| Formula | System | Theory | Remark | ΔEB(Ni 2p3/2) relative to the substrate line [eV] |
|---|---|---|---|---|
| clean (010)-oriented NiSi surface (Pnma convention, b shorter than a and c) | surface Ni atom (bonded to 4 Si, and to S of the adsorbate; 0.2 Å above the adsorbate-free surface's top heavy atom) beside intact adsorbed MeSH, 0.89 nm⁻² coverage | RPBE ΔSCF on r2SCAN+rVV10 geometries | its lab check passed, but had no case like this; the thin slab distorts; the surface is metastable, as it has a lower form; at best metastable, as a reacted form is lower | -0.64 |